Calculated properties

Formula & Symmetry & Method & Remark & Result \\
\hline
Be$_2$HgZnS$_4$ & P3m1 & MGGAC & - & hole effective mass (harmonic mean over directions) 0.672 m0 \\
CuCdScS$_3$ & Cm & DFT-LDA & doubtful & hole effective mass (harmonic mean over directions) 1.275 m0 \\
Nb2Co2GaSb & I-42d & DFT (PBEsol) & - & hole effective mass (harmonic mean over directions) 0.506 m0; G$_H$ 92.49 GPa; aggregate Young's modulus Y (VRH) 237.0 GPa; elastic stiffness coefficient c$_{11}$ 322.4 GPa; elastic stiffness coefficient c$_{12}$ 110.6 GPa; elastic stiffness coefficient c$_{13}$ 110.0 GPa \\
NaScCdH6 & No. 174 & r2SCAN meta-GGA & - & hole effective mass (harmonic mean over directions) 1.709 m0 \\
SrSnTeO6 & P312 & HSE06 hybrid DFT & doubtful & hole effective mass (harmonic mean over directions) 4.738 m0 \\
SiC$_3$O$_8$ & C2 & N12 & doubtful & hole effective mass (harmonic mean over directions) 3.031 m0 \\
MgZn3Si4O12 & C2 & DFT (PBEsol) & - & hole effective mass (harmonic mean over directions) 1.800 m0; highest zone-center phonon frequency of the computed cell 1099 1/cm; excess enthalpy over a mechanical mixture of Ibam ZnSiO$_3$ and Ibam MgSiO$_3$ -2.185 meV/atom \\
NaRbBi$_2$O$_4$ & C2 & r2SCAN meta-GGA & - & hole effective mass (harmonic mean over directions) 1.825 m0 \\
Ge2STeSe2 & Cm & r2SCAN+D3(BJ) & doubtful & hole effective mass (harmonic mean over directions) 1.759 m0 \\
Mg2Cd4Se5Te & P3m1 & MGGAC & - & hole effective mass (harmonic mean over directions) 0.456 m0 \\
Rb$_2$LiIrI$_5$Br & Cm & vdW-DF2 & doubtful & hole effective mass (harmonic mean over directions) 2.135 m0 \\
AgCuCdSiTe$_4$ & I-4 & DFT-LDA & doubtful: the gap is so narrow that the bands may be inverted & hole effective mass (harmonic mean over directions) 0.100 m0 \\
RaCaSe$_2$ & R-3m & optB88-vdW & - & hole effective mass (harmonic mean over directions) 0.420 m0 \\
GaAlS$_3$ & Cc & DFT (PBEsol) & - & hole effective mass (harmonic mean over directions) 1.226 m0; G$_H$ 23.92 GPa; aggregate Young's modulus Y (VRH) 58.07 GPa; Hill-averaged Poisson ratio 0.214; speed of sound (longitudinal, polycrystalline) 4.679 km/s \\
BiNO$_2$F$_6$ & Cmmm & PBEsol+D3(BJ) & doubtful: it relaxed to a cell whose proportions differ from the given one's by over 8% & hole effective mass (harmonic mean over directions) 3.784 m0 \\
InGaAlN$_3$ & P3m1 & LMBJ & doubtful & hole effective mass (harmonic mean over directions) 0.637 m0 \\
CdHg$_3$Zn$_4$Te$_8$ & P3m1 & r2SCAN meta-GGA & - & hole effective mass (harmonic mean over directions) 0.149 m0 \\
Zn$_2$CdAl$_3$Bi$_3$Te$_3$ & Cm & HSE06 hybrid DFT & - & hole effective mass (harmonic mean over directions) 0.107 m0; excess enthalpy over a mechanical mixture of R3m CdAlBiTe and R3m ZnAlBiTe -1.025 meV/atom \\
ScInSe$_2$ & P6$_3$/mmc & TASK & - & hole effective mass (harmonic mean over directions) 0.243 m0 \\
GaAl$_2$P$_2$Sb & I-4m2 & PBEsol+D3(BJ) & - & hole effective mass (harmonic mean over directions) 0.223 m0 \\
Sr$_2$AgP & R-3m & TM & doubtful & hole effective mass (harmonic mean over directions) 1.945 m0 \\
Cs$_3$La$_3$S$_3$Te$_2$Se & Cm & r2SCAN+SOC & - & hole effective mass (harmonic mean over directions) 0.749 m0 \\
CaIn$_2$Se$_4$ & I422 & DFT (PBEsol) & - & hole effective mass (harmonic mean over directions) 0.556 m0; G$_H$ 15.70 GPa; aggregate Young's modulus Y (VRH) 40.89 GPa; elastic stiffness coefficient c$_{11}$ 43.53 GPa; elastic stiffness coefficient c$_{12}$ 31.22 GPa \\
Cd2HgZnTe2SeS & Pmm2 & r2SCAN meta-GGA & - & hole effective mass (harmonic mean over directions) 0.529 m0; highest zone-center phonon frequency of the computed cell 256.1 1/cm; excess enthalpy over a mechanical mixture of Pmm2 Cd$_2$HgZnSe$_3$S and Pmm2 Cd$_2$HgZnTe$_3$S 14.75 meV/atom \\